First-principles data

Tl₂Mo₄O₁₃ (P6₃) | r²SCANh | magnetic moment per atom 0.0 μ_B/atom
Ta₂Mo₂C₃ (C2/m), (001) surface plane | DFT-r2SCAN | work function Φ 3.9 eV
Ge₃Si₂O(PO₄)₆ (P-31c) | DFT-HSE06 | computed min. direct gap 6.59 eV | D_calc 3.10 g cm⁻³ | energy relative to competing phases -3 meV/atom
LiCu₂O₃ (Pmmn) | DFT-r2SCAN | D_calc 5.22 g cm⁻³ | energy relative to competing phases 28 meV/atom | cohesive energy E_c 4.06 eV per atom | DOS at the Fermi level 0.29 per eV per atom
Rb2MgMnF6 (Fm-3m) | r²SCAN+U | D_calc 4.24 g cm⁻³ | energy relative to competing phases -1 meV/atom
CuZn₂ScO₄ (P-3m1) | DFT-r2SCAN | magnetic moment per atom 0.0 μ_B/atom
C-type scandium(III) oxide | DD-RSH-CAM | computed bandgap energy 7.2 eV [lab value: band gap = 5.7 eV]
Sr3AlO4Cl (P4/ncc), no spin | DFT-r2SCAN | computed bandgap energy 4.6 eV